NaCl-type scandium monosulfide
functional: r2SCAN+rVV10
magnetic moment per atom: 0.0 μB/atom